Relaxed structures from a DFT study of interstitial K at the Frank partial of vacancy type in Si (Fd-3m)

They can include metastable forms and reference structures, such as a clean host or a free molecule. Learned potentials proposed many of the starting structures, and made any amorphous part.

The defect in the dipole's cell (KSi616, charge +1), relaxed in r2SCAN:
617
Lattice="21.269 -20.057 -2.2998 19.0102 20.057 1.6686 0 0 15.3992" pbc="T T T"
Si 31.857 -7.098 -0.552
Si 34.035 -6.096 -0.579
Si 34.058 -3.708 -0.58
Si 29.522 -3.318 -0.561
Si 36.279 -2.795 -0.617
Si 22.99 -13.393 -0.359
Si 23.015 -11.045 -0.364
Si 29.711 -10.625 -0.447
Si 25.243 -10.19 -0.394
Si 25.265 -7.839 -0.394
Si 20.738 -7.294 -0.359
Si 27.453 -6.874 -0.432
Si 20.734 -4.986 -0.356
Si 27.454 -4.519 -0.406
Si 22.937 -4.214 -0.367
Si 18.611 -1.131 -0.373
Si 18.444 -17.274 -0.327
Si 20.714 -16.523 -0.34
Si 20.735 -14.174 -0.336
Si 16.185 -13.305 -0.295
Si 16.197 -10.941 -0.289
Si 18.48 -10.332 -0.326
Si 18.498 -8.013 -0.336
Si 14.02 -6.857 -0.289
Si 14.04 -4.527 -0.328
Si 16.348 -4.159 -0.346
Si 22.791 -1.93 -0.307
Si 11.753 -9.673 -0.179
Si 11.729 -7.291 -0.155
Si 24.908 -1.113 -0.247
Si 24.914 1.157 -0.153
Si 7.35 -6.027 -0.076
Si 7.387 -3.616 -0.039
Si 9.66 -2.872 -0.046
Si 2.818 -0.38 0.045
Si 27.209 1.377 -0.01
Si 7.313 0.442 0.132
Si 9.55 -0.343 0.244
Si 30.768 0.32 1.026
Si 32.99 -0.452 1.213
Si 30.737 -3.965 1.344
Si 32.903 -2.898 1.313
Si 13.19 -1.356 1.273
Si 39.712 -0.382 1.314
Si 37.472 0.397 1.297
Si 30.725 -6.38 1.382
Si 15.469 -1.134 1.427
Si 30.629 2.929 1.359
Si 32.889 3.685 1.384
Si 32.918 6.109 1.422
Si 26.367 -13.269 1.539
Si 26.391 -10.896 1.526
Si 28.576 -9.91 1.487
Si 28.609 -7.527 1.482
Si 24.116 -7.15 1.538
Si 26.296 -3.881 1.535
Si 15.451 1.13 1.522
Si 21.861 -17.288 1.583
Si 24.118 -16.491 1.573
Si 17.313 -14.118 1.621
Si 24.137 -14.13 1.563
Si 19.591 -13.421 1.593
Si 19.617 -11.082 1.594
Si 21.871 -10.319 1.566
Si 15.105 -10.079 1.643
Si 21.89 -7.987 1.563
Si 15.105 -7.735 1.628
Si 17.397 -7.234 1.591
Si 17.421 -4.936 1.579
Si 24.111 -4.822 1.555
Si 19.641 -4.222 1.571
Si 12.967 -3.64 1.595
Si 19.63 -1.917 1.556
Si 21.776 -1.148 1.613
Si 17.56 1.95 1.595
Si 26.251 4.586 1.649
Si 26.252 6.927 1.624
Si 28.514 7.477 1.563
Si 28.501 9.835 1.557
Si 24.074 10.995 1.621
Si 24.089 13.356 1.629
Si 12.83 -10.621 1.72
Si 26.091 -1.582 1.693
Si 21.741 1.153 1.662
Si 17.369 4.226 1.675
Si 23.952 4.193 1.659
Si 12.782 4.411 1.738
Si 19.567 5.007 1.666
Si 19.55 7.313 1.674
Si 14.994 7.796 1.712
Si 21.785 8.046 1.656
Si 15.024 10.154 1.715
Si 21.797 10.364 1.651
Si 17.248 11.037 1.686
Si 17.277 13.39 1.684
Si 19.53 14.187 1.664
Si 19.559 16.537 1.671
Si 21.831 17.295 1.663
Si 8.403 -6.952 1.84
Si 10.653 -6.343 1.794
Si 10.662 -3.929 1.839
Si 23.89 1.916 1.751
Si 12.805 6.785 1.752
Si 10.565 10.562 1.768
Si 3.972 -3.544 1.913
Si 6.24 -2.786 1.9
Si 3.991 2.8 1.946
Si 10.698 3.14 1.931
Si 6.229 3.653 1.936
Si 6.237 6.043 1.911
Si 8.419 7.034 1.878
Si 6.193 -0.379 2.031
Si 27.71 0.125 1.996
Si 3.955 0.409 1.983
Si 10.573 0.68 2.226
Si 29.738 -0.687 2.915
Si 12.619 -0.11 3.141
Si 34.046 -3.671 3.242
Si 29.587 -3.165 3.233
Si 36.276 -2.795 3.231
Si 36.321 -0.398 3.201
Si 34.087 0.403 3.161
Si 31.868 -7.094 3.302
Si 34.036 -6.069 3.265
Si 34.029 2.823 3.284
Si 36.298 3.574 3.269
Si 29.62 3.99 3.339
Si 29.715 -10.621 3.404
Si 27.476 -6.816 3.414
Si 27.505 -4.437 3.427
Si 16.468 -1.895 3.37
Si 14.244 1.583 3.442
Si 29.615 6.425 3.398
Si 31.86 7.046 3.362
Si 18.434 -17.277 3.519
Si 20.708 -16.523 3.508
Si 20.736 -14.173 3.513
Si 22.993 -13.387 3.491
Si 23.022 -11.036 3.485
Si 18.475 -10.338 3.523
Si 25.252 -10.17 3.455
Si 18.492 -8.019 3.513
Si 25.283 -7.812 3.454
Si 20.731 -7.299 3.491
Si 20.723 -4.993 3.495
Si 14.037 -4.533 3.52
Si 16.344 -4.163 3.502
Si 22.922 -4.221 3.486
Si 22.765 -1.939 3.547
Si 18.612 -1.134 3.471
Si 18.57 1.165 3.521
Si 25.165 10.134 3.538
Si 27.427 10.729 3.489
Si 16.178 -13.313 3.553
Si 16.192 -10.95 3.559
Si 14.016 -6.866 3.557
Si 24.875 -1.121 3.611
Si 20.714 1.936 3.577
Si 27.321 3.679 3.57
Si 13.986 3.863 3.636
Si 20.66 4.242 3.587
Si 16.174 4.815 3.612
Si 22.873 4.966 3.584
Si 16.164 7.14 3.628
Si 22.882 7.266 3.579
Si 25.165 7.787 3.551
Si 18.386 7.993 3.604
Si 18.402 10.326 3.606
Si 13.883 10.863 3.649
Si 20.652 11.102 3.581
Si 13.911 13.237 3.643
Si 20.677 13.441 3.584
Si 16.132 14.128 3.613
Si 22.952 14.15 3.561
Si 16.153 16.493 3.608
Si 18.41 17.298 3.6
Si 11.753 -9.692 3.661
Si 11.725 -7.304 3.69
Si 24.855 1.146 3.71
Si 11.669 7.472 3.691
Si 11.705 9.857 3.688
Si 7.344 -6.011 3.769
Si 7.385 -3.606 3.809
Si 9.659 -2.869 3.804
Si 9.562 6.307 3.801
Si 2.82 -0.379 3.899
Si 0.575 0.393 3.878
Si 27.132 1.382 3.864
Si 7.367 2.872 3.864
Si 9.552 3.882 3.85
Si 7.313 0.441 3.982
Si 9.551 -0.342 4.093
Si 30.738 0.354 4.918
Si 13.195 -1.357 5.121
Si 32.968 -0.436 5.054
Si 37.452 0.394 5.14
Si 30.72 -6.348 5.216
Si 30.733 -3.912 5.163
Si 32.908 -2.879 5.161
Si 39.7 -0.38 5.161
Si 30.617 2.912 5.225
Si 32.882 3.662 5.224
Si 28.576 -9.9 5.331
Si 28.612 -7.512 5.324
Si 15.474 -1.134 5.277
Si 32.913 6.086 5.265
Si 28.544 7.378 5.344
Si 21.859 -17.287 5.429
Si 24.117 -16.49 5.421
Si 24.137 -14.129 5.412
Si 19.59 -13.421 5.442
Si 26.367 -13.265 5.386
Si 19.617 -11.082 5.441
Si 26.393 -10.891 5.373
Si 21.872 -10.318 5.414
Si 21.891 -7.986 5.41
Si 17.393 -7.236 5.44
Si 24.118 -7.147 5.384
Si 17.415 -4.938 5.428
Si 24.118 -4.819 5.397
Si 19.633 -4.224 5.421
Si 26.308 -3.874 5.373
Si 12.968 -3.64 5.442
Si 19.616 -1.919 5.408
Si 15.455 1.13 5.372
Si 17.566 1.948 5.446
Si 28.514 9.771 5.374
Si 17.311 -14.119 5.469
Si 15.103 -10.081 5.491
Si 15.103 -7.736 5.476
Si 26.072 -1.585 5.545
Si 21.758 -1.149 5.465
Si 21.711 1.151 5.518
Si 17.37 4.224 5.526
Si 23.952 4.188 5.506
Si 26.253 4.577 5.495
Si 19.569 5.005 5.518
Si 26.26 6.914 5.465
Si 19.547 7.311 5.524
Si 21.78 8.044 5.505
Si 21.794 10.364 5.501
Si 17.25 11.037 5.536
Si 24.071 10.993 5.469
Si 17.279 13.39 5.534
Si 24.088 13.356 5.477
Si 19.532 14.187 5.514
Si 19.56 16.537 5.522
Si 21.832 17.296 5.514
Si 12.828 -10.624 5.567
Si 10.653 -6.343 5.637
Si 23.852 1.915 5.612
Si 12.783 4.405 5.585
Si 12.809 6.778 5.599
Si 14.996 7.792 5.563
Si 15.028 10.15 5.566
Si 10.569 10.564 5.621
Si 8.402 -6.951 5.667
Si 10.663 -3.929 5.685
Si 8.42 7.036 5.728
Si 3.972 -3.545 5.763
Si 6.241 -2.788 5.753
Si 27.689 0.118 5.845
Si 3.958 0.41 5.834
Si 3.994 2.8 5.797
Si 10.699 3.136 5.78
Si 6.231 3.654 5.786
Si 6.239 6.045 5.76
Si 6.195 -0.38 5.883
Si 10.574 0.677 6.075
Si 29.712 -0.705 6.777
Si 12.62 -0.112 6.99
Si 34.071 0.4 7.01
Si 31.875 -7.109 7.119
Si 34.037 -6.073 7.108
Si 34.046 -3.674 7.084
Si 29.584 -3.183 7.083
Si 36.276 -2.796 7.081
Si 36.31 -0.399 7.052
Si 34.024 2.82 7.131
Si 36.295 3.572 7.119
Si 29.715 -10.625 7.244
Si 16.47 -1.892 7.224
Si 29.608 3.999 7.191
Si 29.613 6.431 7.244
Si 31.859 7.043 7.203
Si 22.993 -13.387 7.339
Si 23.021 -11.036 7.333
Si 25.251 -10.172 7.302
Si 25.282 -7.814 7.3
Si 20.731 -7.299 7.339
Si 27.474 -6.821 7.259
Si 20.722 -4.993 7.341
Si 27.5 -4.444 7.272
Si 22.921 -4.222 7.328
Si 18.614 -1.132 7.328
Si 14.245 1.583 7.292
Si 27.427 10.731 7.294
Si 18.437 -17.274 7.365
Si 20.711 -16.522 7.357
Si 20.736 -14.172 7.362
Si 16.182 -13.308 7.402
Si 16.193 -10.944 7.408
Si 18.477 -10.335 7.371
Si 18.492 -8.017 7.361
Si 14.02 -6.857 7.405
Si 14.039 -4.526 7.369
Si 16.346 -4.159 7.353
Si 22.752 -1.942 7.396
Si 18.567 1.167 7.379
Si 20.71 1.938 7.441
Si 27.313 3.673 7.424
Si 20.666 4.243 7.439
Si 22.883 4.966 7.435
Si 22.884 7.266 7.424
Si 25.167 7.786 7.391
Si 25.166 10.134 7.383
Si 20.652 11.102 7.431
Si 20.678 13.44 7.435
Si 22.952 14.15 7.41
Si 18.408 17.299 7.449
Si 11.754 -9.675 7.502
Si 11.729 -7.292 7.536
Si 24.858 -1.122 7.461
Si 13.985 3.863 7.487
Si 16.173 4.813 7.462
Si 16.165 7.138 7.48
Si 11.674 7.463 7.536
Si 18.387 7.993 7.455
Si 11.714 9.845 7.529
Si 18.402 10.325 7.456
Si 13.885 10.867 7.494
Si 13.913 13.245 7.483
Si 16.134 14.13 7.461
Si 16.152 16.495 7.456
Si 7.351 -6.029 7.617
Si 24.842 1.145 7.558
Si 9.564 6.304 7.648
Si 7.388 -3.617 7.658
Si 9.661 -2.873 7.653
Si 2.818 -0.38 7.745
Si 0.571 0.393 7.722
Si 27.118 1.376 7.709
Si 7.369 2.871 7.713
Si 9.554 3.879 7.699
Si 7.315 0.441 7.832
Si 9.552 -0.344 7.943
Si 30.697 0.279 8.791
Si 32.952 -0.457 8.901
Si 30.736 -6.41 9.041
Si 30.755 -4.006 8.972
Si 32.9 -2.902 9.005
Si 13.192 -1.357 8.973
Si 39.704 -0.381 9.007
Si 37.459 0.396 8.981
Si 15.471 -1.134 9.129
Si 30.61 2.961 9.087
Si 32.886 3.676 9.069
Si 32.914 6.105 9.114
Si 28.51 7.484 9.132
Si 26.366 -13.272 9.234
Si 26.39 -10.9 9.22
Si 28.575 -9.917 9.175
Si 28.61 -7.537 9.163
Si 24.115 -7.152 9.231
Si 24.108 -4.823 9.242
Si 26.294 -3.886 9.213
Si 15.45 1.13 9.225
Si 28.499 9.84 9.197
Si 21.859 -17.288 9.279
Si 24.117 -16.493 9.27
Si 17.31 -14.11 9.321
Si 24.135 -14.132 9.261
Si 19.59 -13.42 9.292
Si 19.617 -11.08 9.29
Si 21.871 -10.32 9.262
Si 15.118 -10.056 9.339
Si 21.889 -7.987 9.258
Si 15.112 -7.717 9.325
Si 17.403 -7.224 9.29
Si 17.425 -4.928 9.279
Si 19.644 -4.217 9.272
Si 12.968 -3.64 9.294
Si 19.626 -1.912 9.264
Si 21.771 -1.144 9.325
Si 17.559 1.949 9.3
Si 26.256 6.927 9.31
Si 21.798 10.364 9.35
Si 24.075 10.994 9.315
Si 24.09 13.355 9.326
Si 12.842 -10.585 9.411
Si 26.055 -1.593 9.391
Si 21.727 1.156 9.377
Si 17.37 4.226 9.376
Si 23.966 4.195 9.363
Si 12.783 4.407 9.437
Si 26.271 4.584 9.353
Si 19.568 5.007 9.366
Si 19.551 7.313 9.375
Si 14.995 7.794 9.412
Si 21.787 8.045 9.354
Si 15.026 10.153 9.413
Si 17.249 11.037 9.386
Si 17.277 13.39 9.384
Si 19.531 14.187 9.364
Si 19.558 16.537 9.371
Si 21.831 17.295 9.363
Si 8.407 -6.96 9.528
Si 10.655 -6.345 9.489
Si 10.663 -3.931 9.537
Si 23.872 1.922 9.472
Si 12.807 6.782 9.452
Si 10.573 10.553 9.453
Si 3.973 -3.546 9.612
Si 6.242 -2.792 9.601
Si 3.993 2.799 9.645
Si 10.699 3.137 9.631
Si 6.23 3.653 9.634
Si 6.238 6.043 9.607
Si 8.42 7.033 9.572
Si 6.195 -0.383 9.731
Si 27.688 0.095 9.676
Si 3.956 0.408 9.681
Si 10.573 0.677 9.925
Si 29.65 -1.02 10.498
Si 12.617 -0.112 10.841
Si 34.088 0.39 10.837
Si 34.048 -3.696 10.913
Si 29.528 -3.395 10.86
Si 36.273 -2.795 10.932
Si 36.329 -0.397 10.895
Si 31.855 -7.097 10.993
Si 34.031 -6.087 10.96
Si 34.035 2.825 10.968
Si 36.306 3.576 10.97
Si 29.586 4.286 10.96
Si 29.578 6.635 11.037
Si 31.864 7.095 11.035
Si 29.71 -10.625 11.099
Si 25.261 -7.847 11.148
Si 27.45 -6.893 11.104
Si 27.445 -4.546 11.108
Si 16.468 -1.892 11.075
Si 14.24 1.583 11.145
Si 18.438 -17.277 11.219
Si 20.71 -16.525 11.207
Si 20.732 -14.176 11.212
Si 22.988 -13.396 11.189
Si 23.012 -11.048 11.183
Si 18.493 -10.316 11.222
Si 25.24 -10.196 11.152
Si 18.505 -8 11.212
Si 20.744 -7.286 11.19
Si 20.736 -4.98 11.194
Si 14.041 -4.527 11.22
Si 16.348 -4.159 11.204
Si 22.937 -4.211 11.183
Si 18.612 -1.131 11.179
Si 18.567 1.168 11.23
Si 25.173 7.795 11.243
Si 25.167 10.139 11.233
Si 27.432 10.718 11.164
Si 16.206 -13.257 11.253
Si 16.211 -10.905 11.26
Si 14.022 -6.858 11.258
Si 22.777 -1.928 11.255
Si 24.892 -1.112 11.329
Si 20.71 1.94 11.291
Si 27.345 3.707 11.298
Si 13.984 3.864 11.338
Si 20.663 4.246 11.287
Si 16.173 4.816 11.311
Si 22.878 4.971 11.282
Si 16.164 7.141 11.329
Si 22.889 7.27 11.276
Si 18.387 7.994 11.304
Si 18.403 10.326 11.306
Si 13.881 10.866 11.343
Si 20.654 11.102 11.28
Si 13.908 13.241 11.331
Si 20.679 13.44 11.284
Si 16.13 14.129 11.312
Si 22.954 14.149 11.26
Si 16.15 16.493 11.305
Si 18.407 17.298 11.299
Si 11.757 -9.676 11.362
Si 11.73 -7.294 11.39
Si 24.891 1.159 11.414
Si 11.669 7.473 11.387
Si 11.704 9.858 11.382
Si 7.351 -6.027 11.47
Si 7.388 -3.617 11.509
Si 9.66 -2.873 11.504
Si 27.182 1.383 11.55
Si 9.552 3.882 11.548
Si 9.561 6.307 11.498
Si 2.818 -0.38 11.594
Si 0.571 0.392 11.571
Si 7.367 2.872 11.562
Si 7.313 0.44 11.681
Si 9.55 -0.344 11.793
K 30.489 1.579 12.165
Si 30.968 -1.221 12.523
Si 13.191 -1.357 12.823
Si 33.148 -0.51 12.793
Si 37.46 0.395 12.836
Si 30.693 -6.407 12.924
Si 30.686 -3.959 12.867
Si 32.942 -2.968 12.865
Si 39.705 -0.382 12.857
Si 33.015 3.758 12.937
Si 28.564 -9.931 13.032
Si 28.589 -7.556 13.027
Si 15.47 -1.134 12.979
Si 30.75 4.339 13.01
Si 32.913 6.18 12.971
Si 21.858 -17.29 13.13
Si 24.116 -16.495 13.12
Si 24.132 -14.136 13.111
Si 19.593 -13.416 13.142
Si 26.362 -13.278 13.086
Si 19.62 -11.077 13.143
Si 26.382 -10.91 13.073
Si 21.874 -10.318 13.114
Si 21.893 -7.985 13.111
Si 17.404 -7.225 13.141
Si 24.121 -7.152 13.084
Si 17.426 -4.929 13.129
Si 24.122 -4.822 13.097
Si 19.645 -4.217 13.122
Si 26.318 -3.898 13.072
Si 12.968 -3.64 13.145
Si 19.626 -1.913 13.112
Si 15.449 1.13 13.075
Si 17.558 1.95 13.149
Si 28.536 7.444 13.066
Si 28.508 9.814 13.082
Si 17.314 -14.105 13.167
Si 15.116 -10.058 13.196
Si 15.113 -7.718 13.179
Si 26.125 -1.596 13.237
Si 21.77 -1.143 13.173
Si 21.738 1.158 13.219
Si 17.369 4.227 13.226
Si 23.953 4.199 13.208
Si 26.251 4.603 13.2
Si 19.568 5.008 13.216
Si 26.262 6.94 13.168
Si 19.55 7.314 13.224
Si 21.786 8.046 13.204
Si 21.798 10.365 13.2
Si 17.249 11.038 13.235
Si 24.076 10.994 13.168
Si 17.277 13.39 13.233
Si 24.09 13.355 13.177
Si 19.531 14.186 13.213
Si 19.559 16.536 13.22
Si 21.832 17.294 13.213
Si 12.84 -10.586 13.277
Si 10.655 -6.344 13.341
Si 23.886 1.925 13.317
Si 12.781 4.411 13.286
Si 12.805 6.785 13.301
Si 14.994 7.796 13.261
Si 15.024 10.154 13.263
Si 10.564 10.563 13.315
Si 8.406 -6.958 13.381
Si 10.663 -3.93 13.387
Si 8.418 7.034 13.424
Si 3.972 -3.546 13.462
Si 6.242 -2.791 13.451
Si 27.786 0.085 13.526
Si 3.956 0.408 13.531
Si 3.992 2.798 13.495
Si 10.697 3.139 13.48
Si 6.23 3.653 13.484
Si 6.237 6.043 13.458
Si 6.195 -0.382 13.581
Si 10.571 0.679 13.775
Si 29.74 -0.909 14.51
Si 12.616 -0.111 14.691
Si 36.347 -0.397 14.761
Si 34.126 0.417 14.751
Si 36.315 3.582 14.822
Si 16.468 -1.892 14.923
Si 34.049 2.841 14.862
Si 31.86 7.094 14.936
Si 14.239 1.584 14.993
Si 29.581 4.218 15.035
Si 29.584 6.588 15.04
Si 27.431 10.721 15.028
Si 18.571 1.168 15.075
Si 20.716 1.94 15.134
Si 27.315 3.699 15.117
Si 20.663 4.245 15.137
Si 22.877 4.971 15.134
Si 22.887 7.27 15.127
Si 25.171 7.795 15.1
Si 25.166 10.139 15.088
Si 20.653 11.102 15.131
Si 20.678 13.441 15.134
Si 22.953 14.149 15.11
Si 18.408 17.298 15.148
Si 13.983 3.866 15.186
Si 16.172 4.816 15.161
Si 16.163 7.142 15.179
Si 11.669 7.473 15.239
Si 18.387 7.994 15.154
Si 11.704 9.858 15.234
Si 18.402 10.326 15.155
Si 13.881 10.867 15.194
Si 13.908 13.243 15.185
Si 16.13 14.129 15.162
Si 16.15 16.494 15.155
Si 9.561 6.309 15.349
Si 0.571 0.391 15.423
Si 7.367 2.873 15.413
Si 9.552 3.883 15.399
